- ScGaO3 in P63/mmc, on the lattice of ScInO3: PBEsol minimum optical phonon frequency ω_min at the Γ point (imaginary modes negative) -45.88 1/cm, average high-frequency dielectric constant 5.209, n∞ (orientational average) 2.282
- Hf2SSe3 in Fmm2: rVV10 minimum optical phonon frequency ω_min at the Γ point (imaginary modes negative) 56.47 1/cm